DFT results

- SrNi2F8 [C2, No. 5], at a temperature of 300 K: r2SCAN+U median mean free path (MFP) of heat-conducting phonons 9.9 nm, median vg (heat carriers) 2.4 km/s, median lifetime of heat-carrying phonons 3.6 ps
- NiCr5S8 [P2/m, No. 10], at a temperature of 300 K: r²SCAN median mean free path (MFP) of heat-conducting phonons 25 nm, median vg (heat carriers) 3.3 km/s, median lifetime of heat-carrying phonons 7.0 ps
- rhombohedral double perovskite Sr2CrOsO6, at a temperature of 600 K: r2SCAN+U median mean free path (MFP) of heat-conducting phonons 1.7 nm, median vg (heat carriers) 2.7 km/s, median lifetime of heat-carrying phonons 0.84 ps
- BaLaCuO2(BO3) [P4bm], at 300 K: r²SCAN median mean free path (MFP) of heat-conducting phonons 14 nm, median vg (heat carriers) 2.6 km/s, median lifetime of heat-carrying phonons 5.9 ps
- TaSbO5 [C2/c], at 300 K: r²SCAN median mean free path (MFP) of heat-conducting phonons 13 nm, median vg (heat carriers) 4.4 km/s, median lifetime of heat-carrying phonons 2.7 ps
- Ba2Mn2O5 [Pbam, No. 55], at a temperature of 300 K: r2SCAN+U median mean free path (MFP) of heat-conducting phonons 48 nm, median vg (heat carriers) 3.1 km/s, median lifetime of heat-carrying phonons 13 ps
- Hg2Ge2As3P [C2, No. 5], at a temperature of 300 K: r2SCAN+rVV10 median mean free path (MFP) of heat-conducting phonons 20 nm, median vg (heat carriers) 1.8 km/s, median lifetime of heat-carrying phonons 13 ps
- BaCoOS [Cmcm, No. 63], at a temperature of 300 K: r²SCAN median mean free path (MFP) of heat-conducting phonons 24 nm, median vg (heat carriers) 2.3 km/s, median lifetime of heat-carrying phonons 9.1 ps
- YBiOS2 [P4/nmm, No. 129], at a temperature of 300 K: r2SCAN+rVV10 median mean free path (MFP) of heat-conducting phonons 11 nm, median vg (heat carriers) 2.6 km/s, median lifetime of heat-carrying phonons 4.4 ps
- Cu3NbSeS3 [R3m, No. 160], at a temperature of 300 K: r²SCAN median mean free path (MFP) of heat-conducting phonons 79 nm, median vg (heat carriers) 2.3 km/s, median lifetime of heat-carrying phonons 32 ps
- LaBiO3 [R3c, No. 161], at a temperature of 300 K: r²SCAN median mean free path (MFP) of heat-conducting phonons 17 nm, median vg (heat carriers) 1.7 km/s, median lifetime of heat-carrying phonons 7.2 ps
- ZrRuIrGa [F-43m], at 600 K: r²SCAN median mean free path (MFP) of heat-conducting phonons 16 nm, median vg (heat carriers) 2.5 km/s, median lifetime of heat-carrying phonons 6.1 ps